[r2SCAN] MgPtZn (Amm2): CIELAB lightness L* = 83, CIELAB a* = 2, b* value = 6, colour coordinate C* (CIELAB) = 6
[r2SCAN] Hf6VZn5 (Cmmm, #65): cell volume per atom = 17.9 Å³/atom
[r2SCAN] NaBiWMoO8 (I-4): E_above_hull = 0.0 meV atom⁻¹, cohesive energy per atom = 5.41 eV atom⁻¹, volumetric mass density = 6.70 g/cc, ΔE_f with SOC = -2.053 eV atom⁻¹
[r2SCAN+rVV10 shifted to the HSE06 gap] CsCl-type CsI: direct absorption onset at α = 10 μm⁻¹ = 5.32 eV, direct absorption coefficient at 589 nm = 0.00 per μm, ideal PCE at 0.5 μm absorber thickness (direct transitions only) = 0.0 %